First-principles data

At the r2SCAN+U level, TiCoBi₂O₆ (Pm, No. 6) shows a pressure derivative of the band gap of -53.9 meV/GPa, a theoretical bandgap volume deformation potential αV of 3.45 eV, a theoretical change in the smallest direct energy gap per unit volumetric strain of 2.99 eV, a log-log slope of magnetic moment versus volume of 0.04 and a hydrostatic bulk modulus of 64.0 GPa.